First-principles data

crystal, space group, experimental value, theory, result
Ca2Li2SiTe, #26, -, r2SCAN, magnetic moment 0.00 μB per atom
MnCaO2(10-14) surface, #166, -, r2SCAN+U, ionization energy 3.54 eV
dimanganese boride, #129, "Mn2B (tetragonal, I4/mcm): density = 7.2 g/cm³ (298 K)", r2SCAN, theoretical density 5.98 g/cc; decomposition energy (negative if stable) 273 meV atom⁻¹; cohesive energy (E_coh) 4.26 eV/atom; density of states at the Fermi energy 0.58 per eV per atom
Sn3RhSr3, #12, -, r2SCAN, theoretical density 5.64 g/cc; decomposition energy (negative if stable) 29 meV atom⁻¹; cohesive energy (E_coh) 3.67 eV/atom; density of states at the Fermi energy 0.52 per eV per atom